DFT-PBEsol predicts that Hg4Cr2As3I3 in No. 6 (-1.5% biaxial strain parallel to (100)) has a largest Hg–ligand distance in the first coordination shell of 3.338 Å and a lattice strain perpendicular to the (100) planes of 1.861 %.
rev-vdW-DF2 predicts that HgAsNI2 in No. 38 (under an applied pressure of 6 GPa) has a largest Hg–ligand distance in the first coordination shell of 2.081 Å and a ΔV/V0 of -22.26 %.
DFT-r2SCAN gives ordered Cd0.25Hg0.25Zn0.5S in No. 8 (under an applied pressure of 6 GPa) a largest Hg–ligand distance in the first coordination shell of 2.502 Å and a ΔV/V0 of -7.505 %.
DFT-PBE predicts that CdHgBe3Se5 in No. 44 (-2.4% [100] uniaxial strain) has a largest Hg–ligand distance in the first coordination shell of 2.667 Å and a mean strain normal to the load axis of 0.589 %.